DFT results

formula, space group, case, functional, remark, surface energy γ [J/m2], experimental value
CoCuAl2 (100), "Pmn21, orthorhombic", 6.2 Å film, DFT (PBE), doubtful: it includes the strain energy of another functional's geometry, 1.36, -
PtAu3 (010), "C2/m, monoclinic", 7.1 Å film, SevenNet-l3i5 (machine-learned potential), -, 1.22, -
WMoSi4, C2/m, "(100) surface, 15.6 Å film", DFT (PBEsol), -, 2.72, -
kesterite Ag2ZnSiSe4 (100), -, 12.0 Å film, DFT (PBE), -, 0.35, -
PbSnS2 (100), "C2/m, monoclinic", 14.4 Å film, DFT (PBEsol), -, 0.45, -
LaY4N5 (11-20), "R-3m, rhombohedral", 5.3 Å film, PET-OMAD-S (machine-learned potential), -, 2.30, -
Ni2AuAg (010), "C2/m, monoclinic", 4.2 Å film, DFT (LDA), doubtful: it includes the strain energy of another functional's geometry, 2.00, -
TiVO4 (010), "Cmmm, orthorhombic", 12.9 Å film, PET-OMat-S (machine-learned potential), -, 0.43, -
EuAl2Si2 (11-20), "P-3m1, trigonal", 4.2 Å film, PET-OMat-S (machine-learned potential), -, 0.84, -
full-Heusler MnRh2Ge (110), -, 8.5 Å film, PW91, doubtful: it includes the strain energy of another functional's geometry, 1.40, -
GeSiN2O (010), "Cc, monoclinic", 8.5 Å film, DFT (PBEsol), doubtful: it includes the strain energy of another functional's geometry, 1.89, -
Hg2ZnTe3 (100), "Imm2, orthorhombic", 9.1 Å film, Stillinger-Weber (force field), -, 0.51, -
tetragonal GeS2, I-42d, "(110) surface, 5.9 Å film", PET-OMat-S (machine-learned potential), -, 0.46, -
HfZr2S6 (11-20), "P-3m1, trigonal", 9.4 Å film, DFT (LDA), doubtful: it includes the strain energy of another functional's geometry, 0.32, -
InGa2P2As, Imm2, "(010) surface, 8.0 Å film", PW91, -, 0.62, -
GeSi2N4 (010), "P21/m, monoclinic", 7.4 Å film, DFT (LDA), doubtful: it includes the strain energy of another functional's geometry, 2.83, -
KNdTe2 (11-20), "R-3m, rhombohedral", 4.6 Å film, r2SCAN+D4, doubtful: it includes the strain energy of another functional's geometry, 0.46, -
CoNiCu, Imm2, "(100) surface, 4.9 Å film", EAM (force field), -, 2.01, -
CaF2-type cobalt disilicide (110), -, 9.4 Å film, SevenNet-0 (machine-learned potential), -, 0.99, -
RhPd2, P-3m1, "(0001) surface, 6.7 Å film", DFT (LDA), doubtful: it includes the strain energy of another functional's geometry, 1.90, -
η-AuSn4 (001), "Ccce, orthorhombic", 6.6 Å film, PET-MAD-S 1.6 (machine-learned potential), -, 0.41, -
Li2ClBr, P4/mmm, "(110) surface, 16.0 Å film", PBE+D3(BJ), -, 0.28, -
Pb2SeTe (11-20), "R-3m, rhombohedral", 8.9 Å film, DFT (PBE), doubtful: it includes the strain energy of another functional's geometry, 0.23, -
lanthanum copper oxyselenide (LaCuOSe), "P4/nmm, tetragonal", "(100) facet, 6.0 Å film", MACE-MPA-0 (machine-learned potential), -, 0.80, -
CoNbO4 (100), "C2/m, monoclinic", 5.8 Å film, PBEsol+U, doubtful: it includes the strain energy of another functional's geometry, 0.96, -
SrCaBr4 (11-20), "R-3m, rhombohedral", 7.8 Å film, DFT (LDA), -, 0.40, -
In3NAs2 (100), "I-4m2, tetragonal", 8.1 Å film, DFT (r2SCAN), -, 0.57, -
D024 TiPd3, P63/mmc, "(0001) surface, 11.3 Å film", DFT (LDA), doubtful: it includes the strain energy of another functional's geometry, 2.07, -
InPbTe2, P4/mmm, "(110) surface, 6.3 Å film", PET-OMat-S (machine-learned potential), -, 0.10, -
RbKH2 (11-20), "R-3m, rhombohedral", 4.1 Å film, PBE+D3(BJ), doubtful: it includes the strain energy of another functional's geometry, 0.31, -
rock-salt silver monochloride (001), "Fm-3m, cubic", 13.6 Å film, WC, doubtful: it includes the strain energy of another functional's geometry, 0.19, -
wurtzite MgO, P63mc, "(10-10) surface, 5.7 Å film", LAK, doubtful: it includes the strain energy of another functional's geometry, 1.47, "MgO (Fm-3m): mean surface energy = 1 J/m² (298 K, in vacuum)"